Simulation summary

Compound; Case; Functional; Remark; Solution energy of Sc taking up bixbyite Sc2O3 and giving off monoclinic ZrO2 [eV per Sc]; Magnitude of the change in the vacuum-level step ΔE_vac due to doping [eV]
unsupported 6-cation-layer ZrO2 (001) slab cleaved from the monoclinic P21/c phase; Sc-doped on Zr sites in a 2×1 cell, 2 Sc and 1 O vacancy per 54 Å² cell, bare, dopants in the middle layers; r²SCAN+rVV10; "not checked against measurements; the doped film is only metastable; includes a rearrangement of a face"; 0.679; 0.25